First-principles data

crystal, space group, system, method, remark, result
Ta2Hf2MoP5, P-6m2, -, PBEsol, -, ΔEf -1.00 eV per atom
Mg4ZnO5, I4/mmm, -, PET-OMat-S (machine-learned potential), -, K0 155 GPa
GaInAsN, P3m1, -, PBEsol+D3(BJ), doubtful: it includes the strain energy of another functional's geometry, ΔEf 0.06 eV per atom
Cd4SSe3, Pmn21, pressure: 3 GPa, PET-OMAD-S (machine-learned potential), -, lowest ω_opt(Γ) (< 0 if imaginary) 24.42 cm-1